* monoclinic vanadium tin sulfide VSnS4 (P21/c): HSE12 largest spin moment on one atom 1.730 μB
* monoclinic calcium lanthanum ruthenium oxide Ca2LaRuO6 (Pc): MS-PBEl (remark: not the ground state) largest spin moment on one atom 2.038 μB
* pyrochlore Lu2Ti2O7, W substituting for Ti (WTi), substituted fraction x = 1/8: DD-PBE0 (remark: doubtful: differences from other cells or methods may come from unequal k-meshes, smearings or other settings) largest spin moment on one atom 0.943 μB
* rhombohedral copper aluminum fluoride CuAlF6 (R-3), (11-20) surface plane, d_slab = 7.3 Å: r²SCAN largest spin moment on one atom 1.200 μB
* triclinic rubidium manganese oxide Rb2Mn3O4 (P-1): r²SCAN+rVV10 (remark: not the ground state) largest spin moment on one atom 4.167 μB
* monoclinic hafnium zirconium vanadium sulfide Hf2Zr2VS10 (C2/m): HSEsol largest spin moment on one atom 1.126 μB
* rhombohedral RbCrC2O6 (R-3): LDA largest spin moment on one atom 2.991 μB
* trigonal rubidium chromium vanadium chloride RbCrVCl6 (P312): LDA largest spin moment on one atom 3.209 μB
* orthorhombic NiCN2 (Cmcm), neutral C-on-N antisite defect (CN), 32 atoms per supercell: r²SCAN largest spin moment on one atom 1.423 μB
* KFeSSe (P2): r²SCAN largest spin moment on one atom 3.352 μB
* V2O5 (Cc), neutral O vacancy (site 3 of 5), 28-atom cell: r²SCAN (remark: doubtful) largest spin moment on one atom 0.602 μB
* triclinic Mn2CuAs2O8 (P-1), (001) surface plane, d_slab = 12.3 Å: HSE largest spin moment on one atom 4.355 μB
* monoclinic manganese chromium fluoride MnCrF5 (C2/c): vdW-DF2 largest spin moment on one atom 4.590 μB
* MnBiSe2Br (Pnma), (001) surface, 12.7 Å film: HSEsol (remark: not the ground state) largest spin moment on one atom 4.621 μB
* YCuF6 (R-3): LMBJ largest spin moment on one atom 1.411 μB
* tetragonal strontium tin oxide Sr2SnO4 (P42/ncm), Au substituting for Sn (AuSn), substituted fraction x = 1/4: HSE largest spin moment on one atom 0.399 μB
* rhombohedral chromium titanium hafnium nitride Cr2TiHf2N5 (R-3m): HSE largest spin moment on one atom 2.579 μB
* M'-DyTaO4, (010) surface plane, d_slab = 10.9 Å: GGA-PBEsol (remark: not the ground state) largest spin moment on one atom 4.852 μB
* monoclinic sodium nickel oxide NaNiO2 (P21/c), (110) surface plane, d_slab = 11.7 Å: r²SCAN largest spin moment on one atom 1.438 μB
* monoclinic LiFeMoO4Cl (P21/m): EV93 largest spin moment on one atom 3.574 μB
* barium lead iodide BaPbI, neutral missing Pb atom (VPb) in a sheet, 24 atoms per supercell: HSE largest spin moment on one atom 0.195 μB
* Y2NiF8 (C2/m), (110) surface, 16.5 Å film: HSE largest spin moment on one atom 1.793 μB
* tavorite LiFeSO4F (P-1): GGA-PBEsol largest spin moment on one atom 3.439 μB
* trigonal potassium silver vanadium chloride K2AgVCl6 (P-3m1), (10-10) surface plane, d_slab = 11.9 Å: r²SCAN largest spin moment on one atom 1.833 μB
* Sr2LaNbN4 (Pmn21), neutral La interstitial, 32-atom cell: r²SCAN largest spin moment on one atom 0.116 μB
* trigonal CoAs2O6 (P-31m), (10-11) surface plane, d_slab = 12.1 Å: EV93 (remark: not the ground state) largest spin moment on one atom 2.686 μB
* tetragonal zircon BiVO4 (I41/amd), Re substituting for V, 1 in 6: DD-PBE0 (remark: doubtful: differences from other cells or methods may come from unequal k-meshes, smearings or other settings) largest spin moment on one atom 0.857 μB
* rutile VO2: HSE12s largest spin moment on one atom 0.890 μB
* monoclinic hafnium vanadium tin sulfide Hf2VSnS8 (P2/m): r²SCAN+D3(BJ) largest spin moment on one atom 1.092 μB
* Ba2UMnS5O (I4mm): SOGGA largest spin moment on one atom 3.936 μB
* trigonal manganese palladium oxide MnPd2O6 (P-31m): B3PW91 largest spin moment on one atom 2.957 μB
* cubic yttrium iron fluoride YFeF6 (Fm-3m), (001) surface plane, d_slab = 8.2 Å: TASK largest spin moment on one atom 4.360 μB